First-principles data

crystal & system & theory & remark & result \\
\hline
amorphous 1:3:6 indium-gallium-zinc oxide & O atom (bonded to 2 Ga and 1 Zn; 3.95 Å from the defect) at an O vacancy holding two H (charge +2; as one H on metal and a hydroxyl; the missing O was bonded to 1 Ga and 3 Zn; nearest metals Ga at 1.8 Å, Zn at 2.1 Å, Zn at 2.3 Å, Zn at 2.8 Å and Zn at 3.3 Å) & HSE06 on r2SCAN geometries & such values missed their lab check; a learned potential made the glass; the structure isn't a minimum in HSE06 & C_Q(¹⁷O) 5.21 MHz \\
amorphous 3:1:2 indium-gallium-zinc oxide & O atom (bonded to 2 In, 1 Ga and 1 Zn; 2.93 Å from the defect) at an O vacancy holding one H (charge +1; as H on metal; the missing O was bonded to 3 In; nearest metals In at 2.1 Å, In at 2.2 Å, In at 2.6 Å, Zn at 3.3 Å and Zn at 3.5 Å) & LAK on r2SCAN geometries & such values missed their lab check; a learned potential made the glass & C_Q(¹⁷O) -1.78 MHz \\
amorphous InGaZnO4 of low density (5.24 g/cm³) & O atom (neighbours Ga at 1.85 Å (which has 4 O), Ga at 1.93 Å (5 O), Zn at 2.12 Å (4 O), In at 2.25 Å (6 O); 3.6 Å from the defect) at an O vacancy (charge 0; the missing O was bonded to 2 In and 1 Ga; nearest metals In at 1.7 Å, In at 1.8 Å, Ga at 2.2 Å, Ga at 2.9 Å and In at 3.4 Å) & r2SCAN & such values missed their lab check; a learned potential made the glass; the sign means little, as η is near 1 & C_Q(¹⁷O) 2.98 MHz; asymmetry η$_{Q}$ of the quadrupole coupling tensor 0.99 \\
amorphous Ga2O3 & O atom (bonded to 3 Ga at 1.83 to 1.95 Å), defect-free, quenched sample 4 & r2SCAN & such values missed their lab check; a learned potential made the glass & C_Q(¹⁷O) 6.87 MHz; asymmetry η$_{Q}$ of the quadrupole coupling tensor 0.31 \\
amorphous 10:1:1 indium-gallium-zinc oxide & O atom (bonded to 3 In and 1 Zn; 3.66 Å from the defect) at interstitial H (charge +1; as a hydroxyl; nearest metals In at 2.6 Å, In at 2.6 Å, Ga at 2.7 Å, In at 3.1 Å and Zn at 3.2 Å) & r2SCAN & such values missed their lab check; a learned potential made the glass; the sign means little, as η is near 1 & C_Q(¹⁷O) 1.84 MHz; asymmetry η$_{Q}$ of the quadrupole coupling tensor 0.97 \\
amorphous In-Ga-Zn oxide (In:Ga:Zn = 5:1:6) & O atom (bonded to 1 In, 1 Ga and 2 Zn at 1.88 to 2.53 Å), defect-free, quenched sample 3 & r2SCAN with semicore states & such values missed their lab check; a learned potential made the glass & C_Q(¹⁷O) 3.27 MHz \\
a-Ga-Zn-O (cation ratio Ga:Zn = 5:1) & O atom (bonded to 3 Ga; to 4 Ga without the defect; 2.32 Å from the defect) at an O vacancy (charge 0; the missing O was bonded to 2 Ga and 2 Zn; nearest metals Zn at 1.6 Å, Ga at 1.6 Å, Zn at 2.2 Å, Ga at 2.3 Å and Ga at 3.2 Å) & HSE06 on r2SCAN geometries & such values missed their lab check; a learned potential made the glass & C_Q(¹⁷O) 5.63 MHz \\
a-Ga-Zn-O (cation ratio Ga:Zn = 1:5) & O atom (bonded to 1 Ga and 3 Zn; to 1 Ga and 2 Zn without the defect; 3.93 Å from the defect) at an O vacancy (charge +2; the missing O was bonded to 4 Zn; nearest metals Zn at 1.9 Å, Zn at 2.4 Å, Zn at 2.7 Å, Zn at 2.8 Å and Ga at 3.1 Å) & LAK on r2SCAN geometries & such values missed their lab check; a learned potential made the glass; includes a lasting rearrangement of the glass; the sign means little, as η is near 1 & C_Q(¹⁷O) -2.82 MHz \\
amorphous In2O3 & O atom (bonded to 4 In; 3.63 Å from the defect) at interstitial H (charge -1; as a hydroxyl; nearest metals In at 2.7 Å, In at 2.9 Å, In at 2.9 Å, In at 3.0 Å and In at 3.2 Å) & HSE06 on r2SCAN geometries & such values missed their lab check; a learned potential made the glass; the structure isn't a minimum in HSE06; it may ionize in a larger cell; metals trap two of the electrons, and in HSE06 such forms are almost never as stable as charge +1; includes a lasting rearrangement of the glass & C_Q(¹⁷O) -3.37 MHz \\
amorphous In-Ga-Zn oxide (In:Ga:Zn = 3:2:1) & O atom (bonded to 2 Ga and 1 Zn; 2.97 Å from the defect) at interstitial H (charge +1; as a hydroxyl; nearest metals In at 2.6 Å, Ga at 2.6 Å, In at 2.8 Å, In at 3.1 Å and In at 3.1 Å) & r2SCAN & such values missed their lab check; a learned potential made the glass; includes a lasting rearrangement of the glass & C_Q(¹⁷O) 4.43 MHz; asymmetry η$_{Q}$ of the quadrupole coupling tensor 0.84 \\
amorphous 2:2:1 indium-gallium-zinc oxide & O atom (bonded to 1 In and 3 Ga; 3.74 Å from the defect) at interstitial H (charge +1; as a hydroxyl; nearest metals Ga at 2.3 Å, Ga at 2.5 Å, Ga at 2.5 Å, In at 2.6 Å and Zn at 3.0 Å) & r2SCAN & such values missed their lab check; a learned potential made the glass & C_Q(¹⁷O) 2.91 MHz; asymmetry η$_{Q}$ of the quadrupole coupling tensor 0.73 \\
amorphous In-Ga-Zn oxide (In:Ga:Zn = 4:1:1) & O atom (bonded to 2 In and 1 Ga; 3.62 Å from the defect) at interstitial H (charge -1; as H on metal; nearest metals Zn at 1.8 Å, In at 1.8 Å, In at 2.8 Å, Ga at 2.9 Å and In at 3.0 Å) & HSE06 on r2SCAN geometries & such values missed their lab check; a learned potential made the glass; usually not the lowest form at this charge & C_Q(¹⁷O) 5.36 MHz \\